Simulation summary

harmonic transition-state theory on rev-vdW-DF2 predicts that the reaction CH* → C* + H* on Mo(110) precovered with 10.7 O per nm² (1.12 nm² cell) (remark: this method missed its lab check on clean surfaces' barriers; the layer rearranges into a lower form than its reference; the layer has a lower arrangement that the search missed; the layer rearranges into a higher form than its reference, and a lower one may exist) has a log10 of the reverse rate coefficient in s⁻¹ per surface site at 300 °C, for unit coverages of the reacting species of 3.9.

scalar-relativistic r²SCAN predicts that an isolated pair of neutral C and Ge atoms (lowest electronic state found, the interaction energy over the bare nuclei's repulsion) (remark: not checked against measurements) has a V(r)/[Z₁Z₂e²/(4πε₀r)] at a separation of 1.5 Å of -0.00118.

PW6B95-D3(BJ)//ωB97X-D3(BJ) gives the gas-phase ligand exchange BCl3 + Al(CH3)3 → BCl2CH3 + Al(CH3)2Cl (remark: not checked against measurements) a molar reaction enthalpy ΔrH at T = 298 K of -113.2 kJ/mol.

r²SCAN predicts that an O atom (bonded to 1 In, 2 Ga and 1 Zn; to 2 Ga and 1 Zn without the defect; 3.06 Å from the defect) at an O vacancy (charge 0; the missing O was bonded to 2 In and 1 Ga; nearest metals Ga at 1.6 Å, In at 1.9 Å, In at 2.6 Å, In at 3.5 Å and In at 3.7 Å) in amorphous phase of In-Ga-Zn-O with 3:1:1 cation stoichiometry (remark: not checked against measurements; a learned potential made the glass; it may ionize in a larger cell; with the core hole its sign may differ) has a ΔEB(O 1s, initial state) with respect to the pristine-film O average of 0.53 eV and a change in the atom's initial-state O 1s binding energy on introducing the defect of -0.22 eV.

ωB97M-V//ωB97X-D3(BJ) gives gaseous GaCl(OH) (name: chloro(hydroxo)gallium) a Ga 4s character of the vertically ionized orbital of 42 %, a Cl 3p character of the vertically ionized orbital of 19 %, a Ga 4p character of the vertically ionized orbital of 16 %, an O 2p character of the vertically ionized orbital of 16 %, a share of the vertical-ionization hole orbital not accounted for by the isolated atoms' occupied shells of 7 % and an rms radius of the hole orbital for vertical ionization of 1.8 Å.

GGA-PBEsol gives the Si–vacancy pair moving on the Al sublattice in alpha-aluminum (path: the lowest for long-range travel) a migration barrier of 0.55 eV.

binary-encounter-Bethe (BEB) theory on Hartree-Fock orbitals with an ωB97M-V threshold gives gaseous SnCl4(NH3) (name: amminetetrachlorotin) (remark: not checked against measurements) a kiz (Maxwellian, Te = 2 eV) of 3e-16 m³/s, a kiz (Maxwellian, Te = 3 eV) of 3e-15 m³/s, a kiz (Maxwellian, Te = 5 eV) of 2.3e-14 m³/s and a kiz (Maxwellian, Te = 10 eV) of 1.3e-13 m³/s.

RPBE ΔSCF on r²SCAN+rVV10 geometries predicts that a surface Al atom (bonded to 6 Ru and 3 Al, and to O of the adsorbate; 0.1 Å above the adsorbate-free surface's top heavy atom) beside intact adsorbed EtCOOH on bare, unpassivated (110) RuAl (surface coverage 1.00 nm⁻²) (remark: its lab check passed, but had no case like this) has an EB(Al 2p3/2) − EB(substrate Al 2p3/2) of 0.65 eV.

r²SCAN ΔSCF on HSE06 geometries predicts that an O atom (bonded to 1 H at 0.98 Å, 1 Zn at 1.95 Å and 1 In at 2.15 Å; bonded to the added H; 1.5 Å into the amorphous In3GaZn2O8 from the interface) at an O vacancy with added 2 H (charge +3; spin moment 1 μB; 1.9 Å into the amorphous In3GaZn2O8 from the interface) in a stack of a-Al2O3-coated a-In3GaZn2O8 (remark: atoms' shifts narrowly missed their lab check; one small model of the interface; the mean of any spin-split line; includes a wider rearrangement of the stack; the passivant doesn't stay bonded at the defect) has a ΔEB(O 1s) referenced to the average line position inside the a-In3GaZn2O8 layer without the defect of 1.85 eV.

r²SCAN+rVV10 gives the etch step (*Si)2(*SiF)Si• + CHF3(g) → (*Si)2(*SiF)SiF + CHF2(g) (the dangling bond taking F from CHF3) on (2×1) Si(100) with F on every dimer atom, one each (cell area 1.18 nm²) (remark: its electronic state is in doubt) a change in zero-point energy from the adsorbed state to the transition state of -0.05 eV and a ZPVE correction to the saddle-point energy relative to isolated reactants of -0.03 eV.

r²SCAN-D4//ωB97X-D3(BJ) predicts that the gas-phase DEA reaction ScCl3(PH3) + e⁻ → ScCl2(PH3)⁻ + Cl (remark: not checked against measurements; a ground state's spin is unsure) has a thermochemical onset at 0 K of 4.34 eV.

ωB97M-V//r²SCAN+rVV10 gives an inhibitor layer of butylphosphonic acid (bound by BuPO3H2 + OH* → PC4H10O3* + H2O) on a-SiO2 (4.1 OH/nm²) (supercell area of 1.45 nm²) (remark: r2SCAN+rVV10 missed its lab check on layers' densities and losses; one patch of a glass that a learned potential made; the reference surface relaxed to a lower form; the slab has a lower form) a ΔE_rxn per added molecule, 0 → 0.7 nm⁻² of -0.95 eV, a ΔE_rxn per added molecule, 0.7 → 1.4 nm⁻² of -0.71 eV, a ΔE_rxn per added molecule, 1.4 → 2.1 nm⁻² of -0.46 eV, a ΔE_rxn per added molecule, 2.1 → 2.8 nm⁻² of -1.09 eV, a ΔE_rxn per added molecule, 2.8 → 3.4 nm⁻² of -0.76 eV and a ΔE_rxn per added molecule, 3.4 → 4.1 nm⁻² of 0.24 eV.

r²SCAN-D4//PBE0-D3(BJ) gives the gas-phase reaction Ti(OMe)4(OMe2) → Ti(OMe)4 + Me2O (remark: not checked against measurements) a bond-breaking enthalpy at 298 K of 37.3 kJ/mol.

HSE06-D3(BJ)//r²SCAN+rVV10 predicts that the etch step (*Si)GeF3 + F2(g) → *SiF + GeF4(g) (F2 breaking the last Ge-Si back bond; once the site has reacted with 2 F2) on Si0.5Ge0.5(100)-(2×1), with one F on each dimer atom (at a site where one Ge atom starts bonded to F at 1.70, F at 1.74, F at 1.75, Si at 2.38 Å, 1.22 nm² cell) (remark: not checked against measurements; one random arrangement of the alloy) has an E_ads before reaction (negative = bound) of -0.05 eV and an E_rxn, isolated reactants to isolated products of -6.23 eV.

a collision-limit estimate on ωB97M(2)//PBE0-D3(BJ) predicts that the gas-phase reaction W(C6H6)(CO)3 → W(C6H6)(CO)2 + CO (remark: not checked against measurements; a ground state's spin is unsure) has an upper bound on log10(k∞/s⁻¹) at 200 °C of -9.5, an upper bound on log10(k∞/s⁻¹) at 300 °C of -4.7 and an upper bound on log10(k∞/s⁻¹) at 400 °C of -1.3.

r²SCAN+rVV10 gives the reaction [C6H5N]H* + Hf(NMe2)4 → [C6H5N]Hf(NMe2)3* + HNMe2 (Hf(NMe2)4 = tetrakis(dimethylamido)hafnium) at a full inhibitor layer of aniline (bound by aniline + OH* → C6H6N* + H2O; 2.7 per nm²) on amorphous TiO2 with 4.1 OH per nm² (1.46 nm² cell) (remark: not checked against measurements; one patch of a glass that a learned potential made) a ΔE‡ relative to the separated reactants of -0.50 eV, an ETS − EIS, with the adsorbed state as initial state (IS) of 1.81 eV, an adsorbed-product state energy with respect to the isolated reactants of -1.53 eV and a ΔE, separated reactants → separated products of -0.86 eV.